formula & system & method & Bader charge on the Mn atom [e] & Hirshfeld spin moment of Mn [μ_B] & spin moment of the whole cell (N↑ − N↓) [μ_B] & minimum Mn–N separation [Å] \\
\hline
single Mn adatom on free-standing monolayer h-BN with one B monovacancy under 2% biaxial tensile strain & as adsorbed & r²SCAN+rVV10 & 1.43 & 3.62 & 4 & 1.80 \\